Simulation summary

Within HSE, Au3MgB (Amm2, orthorhombic) is found to have an electronic density of states near the Fermi level (within about 0.2 eV) of 0.268 states/eV per atom. Within GGA-PBEsol, Au2Pd3Ti (Cmmm, orthorhombic) is found to have an electronic density of states near the Fermi level (within about 0.2 eV) of 0.478 states/eV per atom, a G_VRH of 72.36 GPa, an E_Hill of 193.0 GPa, a Poisson's ratio νH in the Hill approximation of 0.334, a longitudinal sound velocity vl (polycrystalline) of 4.589 km s⁻¹ and a polycrystalline shear wave velocity of 2.294 km s⁻¹.